Computed values

Zn6S5Se in C2, neutral missing S atom (site 2 of 3), 36-atom simulation cell, with respect to the elemental phases by DFT-PBEsol => ΔEf 3.69 eV